Computed values

[DFT-r2SCAN] monoclinic La2Cr2Ge2N (C2/m, No. 12): avg. Bader vol. (La) = 21.7 Å³, avg. Bader vol. (Cr) = 13.9 Å³, avg. Bader vol. (Ge) = 24.9 Å³, avg. Bader vol. (N) = 14.0 Å³
[DFT-r2SCAN] NiPd6Al (Cmmm): magnitude of the Al quadrupole coupling constant = 7.23 MHz, highest-frequency Al NQR line = 2.15 MHz